Crystal  Case  Theory  Remark  O-Hf bond length (min) [Å]  Longest O–Hf bond [Å]
bare, unpassivated (001) surface of the monoclinic polymorph of HfO₂  surface O atom (bonded to 3 Hf; 2.7 Å below the adsorbate-free surface's top heavy atom; one of 2 alike) beside intact adsorbed CHF3, θ = 0.95 nm⁻²  r²SCAN+rVV10  the surface is metastable, as it has a lower form; a bond of the surface opens  2.01  2.12